{"formula": "Li5AlS4", "sg": "P2_1/m", "case": "Mg substituting for Al (Mg_Al), site fraction 1/4", "xc": "MS0", "remark": "doubtful: it includes the strain energy of another functional's geometry", "energy of substitution [eV]": 1.98}
{"formula": "AgHg3BiO6", "sg": "R-3c", "xc": "SevenNet-l3i5+D3(BJ) (machine-learned potential)", "remark": "doubtful: the cell is unstable against strain in DFT", "B_0 [GPa]": 57}
{"formula": "AuCu5Sn3Bi3", "sg": "P3m1", "xc": "AM05", "electronic DOS in a window of about ±0.4 eV centered on the Fermi energy [states/eV per atom]": 0.390}
{"formula": "Na2CdSnBr6", "sg": "R3", "case": "neutral Br-on-Na antisite (Br_Na) (site 1 of 2), supercell of 30 atoms", "xc": "PBE0", "computed max. energy gap near E_F [eV]": 3.077, "computed E_gap (HOMO-LUMO) [eV]": 3.077}